First-principles data

At the rev-vdW-DF2//r²SCAN+rVV10 level, the reaction Zr* + 4 F* + 2 HI(g) → Zr vacancy + ZrF2I2(g) + 2 HF(g) at a top Zr atom (originally bonded to already come out onto the surface, 6.4 Å from its site, and has 6 F) on surface-fluorinated monoclinic ZrO2(-111) (F coverage: 18.0 atoms/nm²) (in a rebuilt form of the surface, 1.33 nm² cell) (remark: r2SCAN+rVV10 missed its lab check on which materials etch; the surface has many rebuilt forms, and lower ones may exist; the surface is metastable, as it has a lower form) shows an overall reaction energy per atom removed of 2.73 eV.